- InCr2Cl6(11-20) slab in P-31m, thickness t = 12.4 Å: DFT-HSE06 ionization potential 6.89 eV
- hexagonal Pd2Ge in P-62m, Pb incorporated on the Pd sublattice (11-fold site), 8.33% Pb-doped: r2SCAN+SOC N(E) within ~0.4 eV of E_F 0.317 states/eV per atom